Crystal & Space group & Method & Result \\
\hline
Ga$_4$Br$_7$ & No. 166 & DFT (LDA) & electron effective mass 0.51 m_e \\
GeSiO4 & P21 & DFT-PBE & volume 15.4 Å³/atom \\
TaRuN$_2$ & No. 174 & DFT-PBE & lattice constant a 5.169 Å; lattice constant c 5.770 Å; density 11.57 g/cm³; mean distance to the nearest neighbour 2.042 Å; shortest distance from Ta to its first shell of neighbours 2.149 Å; longest distance from Ta to its first shell of neighbours 2.174 Å \\
LaIr$_3$GeSi & No. 187 & DFT-PBE & density of states within about 0.4 eV of the Fermi level 0.302 states/eV per atom; energy relative to the P6/mmm order 12.05 meV/atom \\